Computed values

r2SCAN+U gives Mn₂F₅ [P1̄, #2] a maximum on-site magnetic moment of 4.11 μB, a saturation magnetization of 0.00 T and an energy by which FM order is favored over the best competing order of -6 meV per magnetic atom.